Calculated properties

the aqueous [Mo(HPO4)(H2O)5]⁺ ion (octahedral, quartet, ligand bound by 1 phosphoryl O, protonated at phosphoryl O; ligand, in any protonation state: phosphate) was studied in ωB97M-V/SMD//B3LYP-D4 with no outer waters, where its Wiberg bond order from Mo to the ligand's phosphoryl O equals 0.56, its lowest Wiberg bond order from Mo to water equals 0.31 and its highest Wiberg bond order from Mo to water equals 0.39.